Computed values

r²SCAN predicts that platinum dialuminide (Fm-3m, no. 225) (fluorite-type structure, in hydrostatic tension) (remark: past the first instability in r2SCAN) has a length of the most stretched Pt–Al bond at 12% mean linear strain of 2.861 Å, a length of the most stretched Pt–Al bond at 14% mean linear strain of 2.912 Å, a length of the most stretched Pt–Al bond at 16% mean linear strain of 2.963 Å and a length of the most stretched Pt–Al bond at 18% mean linear strain of 3.014 Å.